DFT results

trigonal AlIrO6Y in P-31c was studied in r2SCAN meta-GGA, where its magnetization M equals 0.00 μ_B/atom.

Within r²SCAN+rVV10, tetragonal As2BiSr5 in I4/mcm is found to have a magnetization M of 0.00 μ_B/atom.

monoclinic Br3Cs6I2 in C2/m was studied in r²SCAN+rVV10, where its magnetization M equals 0.00 μ_B/atom.

Rh2CoAl in Fm-3m was studied in r2SCAN meta-GGA, where its magnetization M equals 0.78 μ_B/atom.

rock-salt SSm (4f electrons treated as valence) was studied in r²SCAN+U, where its magnetization M equals 3.00 μ_B/atom.

ThIBr in P21/m was studied in r²SCAN+rVV10, where its magnetization M equals 0.00 μ_B/atom.

Within r²SCAN+rVV10, Cs6Br5 in C2/m is found to have a magnetization M of 0.00 μ_B/atom.

Within r2SCAN meta-GGA, cubic BaF in I-43m is found to have a magnetization M of 0.00 μ_B/atom.

tetragonal Cu2La5Pd in I4/mcm was studied in r2SCAN meta-GGA, where its magnetization M equals 0.00 μ_B/atom.

triclinic Mn3O10Zn in P-1 was studied in r²SCAN+U+rVV10, where its magnetization M equals 0.00 μ_B/atom.

Within r²SCAN+rVV10, rhombohedral AuBa2Si in R3m is found to have a magnetization M of 0.00 μ_B/atom.

Within r2SCAN meta-GGA, potassium electro-sodalite (Al3K4O12Si3) is found to have a magnetization M of 0.00 μ_B/atom.

orthorhombic Cs4S10U3 in Cmcm was studied in r²SCAN+rVV10, where its magnetization M equals 0.00 μ_B/atom.

tetragonal AsBa4P in P4/mmm was studied in r²SCAN+rVV10, where its magnetization M equals 0.01 μ_B/atom.

Within r²SCAN+rVV10, (O2)FeF6 in P-1 is found to have a magnetization M of 0.00 μ_B/atom.

Within r2SCAN meta-GGA, tetragonal AgBa5In2 in I4/mcm is found to have a magnetization M of 0.00 μ_B/atom.